stannite Ag2ZnSnS4, -1% biaxial strain parallel to (110) by DFT (LDA) → energy relative to the unstrained cell 1.580 meV/atom, mean in-plane stress, positive in tension -1.088 GPa
cubic MgCuPdZn (space group F-43m, #216) by DFT (r2SCAN) → volume 14 Å³ per atom
orthorhombic MgSnS3 (space group Pnma, #62) by hybrid DFT (HSE06) → calculated smallest direct gap 1.369 eV
orthorhombic SrIn2 (space group Imma, #74) by r2SCAN+D3(BJ) → density of states within about 0.4 eV of the Fermi level 0.345 states/eV per atom
trigonal CsKLi2Te2 (space group P-3m1, #164) by PET-OMAD-S (machine-learned potential) → shear modulus (Hill average) 11.21 GPa, Young's modulus (Hill average) 27.62 GPa, elastic constant C11 34.32 GPa, elastic constant C12 6.97 GPa, elastic constant C13 11.97 GPa, elastic constant C33 24.43 GPa
trigonal In3TePS (space group P3m1, #156) by DFT (r2SCAN) → resistivity from phonons at 300 K (in the basal plane) 25.66 μΩ cm, resistivity from phonons at 300 K (along c) 26.97 μΩ cm, electron-phonon coupling constant λ 0.672, electrons' mean free path at 300 K 6.263 nm
SrO (space group P63/mmc), started as wurtzite by DFT (LDA) → bulk modulus 84 GPa [experimental value: SrO (Fm-3m): bulk modulus = 91.2 GPa (adiabatic)]
monoclinic Zn2Sn2GeO8 (space group C2, #5) by r2SCAN+D3(BJ)-ATM (remark: doubtful: it includes the strain energy of another functional's geometry) → energy of formation -1.7 eV per atom
Rb2TeCl4I2 (space group I4/m), on the lattice of Cs2TeCl4I2 by DFT (r2SCAN) → mean distance to the nearest neighbour 2.836 Å, mean distance from the Rb site to its 12 nearest neighbours 3.961 Å
La2Pt (space group I4/mcm) by MS0 → energy of formation -0.8 eV per atom
trigonal Ta3MoGe2C2 (space group P3m1, #156) by MACE-MPA-0 (machine-learned potential) → energy of formation -0.4 eV per atom
orthorhombic HfB (space group Cmcm, #63) by DFT (LDA) → volume 12 Å³ per atom